DFT results

| Formula | Space group | System | Method | Remark | Substitution energy [eV] |
|---|---|---|---|---|---|
| Y₅Ge₃ | P6₃/mcm, hexagonal | chromium dopant on a germanium site (Cr(Ge)), site fraction 1/12 | PBEsol | - | 4.1 |
| Sn₃ZrS₄Se₄ | C2/m, monoclinic | antimony dopant on a sulfur site (Sb(S)) (next to 3 Sn), site fraction 1/8 | LDA | doubtful: it includes the strain energy of another functional's geometry | 0.9 |
| Ir₅Sc₂P₂ | P4/mmm, tetragonal | gold dopant on an iridium site (Au(Ir)) (14-fold site), site fraction 1/20 | r2SCAN+SOC | doubtful: it includes the strain energy of another functional's geometry | 0.0 |
| ordered In₀.₂₅Ga₀.₇₅As₀.₆₂₅Sb₀.₃₇₅ | P3m1, trigonal | selenium dopant on an antimony site (Se(Sb)) (next to 1 Ga and 3 In), site fraction 1/9 | PET-MAD-S 1.6 (machine-learned potential) | - | -1.1 |